orthorhombic La2Zn5In (Cmcm, orthorhombic) | DFT-r2SCAN | width of the hyperbolic frequency range: 0.00 eV | mean ε2 over 800–2500 nm (interband only, no Drude term): 42
monoclinic NbZn13 (C2/m, monoclinic) | DFT-r2SCAN | width of the hyperbolic frequency range: 0.00 eV | mean ε2 over 800–2500 nm (interband only, no Drude term): 52
tetragonal Rh8Pd (I4/mmm, tetragonal) | DFT-r2SCAN | width of the hyperbolic frequency range: 0.00 eV | mean ε2 over 800–2500 nm (interband only, no Drude term): 76
Ca2YMg9 (R-3m) | DFT-r2SCAN | width of the hyperbolic frequency range: 0.00 eV | mean ε2 over 800–2500 nm (interband only, no Drude term): 45